HISS run on O-site vacancy in the amorphous phase of In2O3 (remark: a learned potential made the glass; not checked against measurements; some of HISS's saddles weren't converged) finished: standard deviation over samples of the long-range migration barrier from the deepest site, charge +2 = 0.20 eV
r²SCAN run on H at an interstitial site in amorphous Sn-Zn oxide (Sn:Zn = 1:2 at. ratio) (remark: a learned potential made the glass; the activation energy is too high, to judge by measurements on In-Ga-Zn oxides) finished: standard deviation over samples of the long-range migration barrier from the deepest site, charge +1 = 0.06 eV
HSE06 (relaxed in HSE06) run on a-In-Ga-Sn-O (In:Ga:Sn = 4:1:1) containing an H_i defect (remark: a learned potential made the glass; the activation energy is too high, to judge by measurements on In-Ga-Zn oxides) finished: standard deviation over samples of the long-range migration barrier from the deepest site, charge +1 = 0.12 eV
HSE06 (relaxed in HSE06) run on a-In-Ga-Zn-O (In:Ga:Zn = 3:1:1) containing an H_i defect (remark: a learned potential made the glass; the activation energy is too high, to judge by measurements) finished: standard deviation over samples of the long-range migration barrier from the deepest site, charge +1 = 0.13 eV
HSE run on interstitial H in amorphous In-Zn oxide (In:Zn = 1:2) (remark: a learned potential made the glass; the activation energy is too high, to judge by measurements) finished: standard deviation over samples of the long-range migration barrier from the deepest site, charge +1 = 0.15 eV
DD-PBE0 run on an O vacancy in amorphous In-Zn oxide (In:Zn = 1:1) (remark: a learned potential made the glass; not checked against measurements) finished: standard deviation over samples of the long-range migration barrier from the deepest site, charge +2 = 0.13 eV